Calculated properties

## α-Al₂O₃ (0001) (hydroxylated, bridging OH: 15.3 nm⁻²), surface O atom (bonded to 2 Al, and to B of the adsorbate; 0.1 Å below the adsorbate-free surface's top heavy atom; one of 3 alike) beside the adsorbed product of the step O-H* + (O)2BCl* → (O)3B* + HCl (earlier: BCl3 binds at O-H and loses Cl as HCl, then the grafted group loses Cl as HCl to another O-H), 0.73 nm⁻² coverage
r2SCAN+rVV10 results
remark: the product may have lower forms
shortest O–Al bond length: 1.86 Å
largest bond length d(O–Al): 2.02 Å
O(surface)-B(adsorbate) bond distance: 1.39 Å